Computed values

compound, symmetry, system, theory, remark, result
amorphous InGaZnO4 generated with a cooling rate of 270 K/ps, -, "O atom (bonded to 2 In, 1 Ga and 1 Zn; 2.51 Å from the defect) at interstitial H (charge -1; as a hydroxyl; nearest metals Ga at 2.4 Å, In at 2.6 Å, In at 2.6 Å, Zn at 3.0 Å and Ga at 3.2 Å)", HSE06 on r2SCAN geometries, "such values missed their lab check; a learned potential made the glass; it may ionize in a larger cell; metals trap two of the electrons, and in HSE06 such forms are almost never as stable as charge +1; includes a lasting rearrangement of the glass; the sign means little, as η is near 1", quadrupole coupling C_Q of ¹⁷O 3.28 MHz
alpha-quartz SiO2, P3221, "P on O's site, charge +1, spin 1, about C1 symmetry, nucleus: O with 2 Si at 1.59 to 1.62 Å, 3.09 Å from the atom with the most spin", HSE06, the ground state is unsure, isotropic ¹⁷O hyperfine coupling a -3.31 MHz; axial ¹⁷O hyperfine coupling b (A∥ = a + 2b) -2.86 MHz; quadrupole coupling eQVzz/h of ¹⁷O -5.35 MHz; field-gradient asymmetry η 0.29; net spin on the atom (in its Voronoi cell) 0.037 electrons; net s spin on the atom (in its PAW sphere) 0.001 electrons